DFT results

(100)-oriented CuAg<sub>4</sub> surface in Cmcm, 7.9 Å film | LDA (remark: doubtful) | average DOS within approximately ±0.2 eV of the Fermi level: 0.241 states/eV per atom